DFT results

1. Ni3Nb2Sb3 (Imm2, orthorhombic): r2SCAN E_f -0.34 eV per atom
2. MoCaKS3 (C2/m, monoclinic): r2SCAN theoretical density 2.76 g/cm3, cohesive energy (E_coh) 4.32 eV per atom
3. Be4MoO3N2 (Pmn21): r2SCAN magnetic moment 0.00 Bohr magnetons per atom
4. Ni3Mn2TiSb3 (Imm2, orthorhombic): r2SCAN largest site-resolved magnetic moment 4.02 μ_B, magnetization 0.68 T, absolute spin polarisation at the Fermi level 100 %, FM stabilisation energy against the most favourable competing order 50 meV per magnetic atom
5. Lu2NbO5(OH) (P-1): r2SCAN theoretical density 8.03 g/cm3, signed distance to the hull of all other phases (positive above) 29 meV/atom, cohesive energy (E_coh) 6.61 eV per atom
6. InMgKAs2 (I-4m2, tetragonal): HSEsol calculated band-gap energy 1.05 eV
7. SmRhIn2 (Cmcm): PBE G-modulus 27.3 GPa, modulus of elasticity 74 GPa
8. PaTlK2Te4 (I-42m, tetragonal): r2SCAN+rVV10 E_f -0.83 eV per atom